Simulation summary

- W (Im-3m), ordered alloy with molybdenum at a site fraction x = 1/16 on the tungsten sublattice, uncharged W15Mo ordered cell, symmetry Pm-3m, pulled along [100] under uniaxial stress: DFT (r2SCAN) separation of the neighboring tungsten atoms pulled apart most under tensile loading to 0% strain 3.164 Å, separation of the neighboring tungsten atoms pulled apart most under tensile loading to 1% strain 3.196 Å, separation of the neighboring tungsten atoms pulled apart most under tensile loading to 2.5% strain 3.244 Å, separation of the neighboring tungsten atoms pulled apart most under tensile loading to 5% strain 3.324 Å, separation of the neighboring tungsten atoms pulled apart most under tensile loading to 7.5% strain 3.405 Å, separation of the neighboring tungsten atoms pulled apart most under tensile loading to 10% strain 3.487 Å